Task: estimate the r²SCAN result for Mg3Pd2Zn (P4/mmm).
Answer: mean Bader atomic volume of magnesium 5.8 Å³, mean Bader atomic volume of palladium 27.1 Å³ and mean Bader atomic volume of zinc 25.8 Å³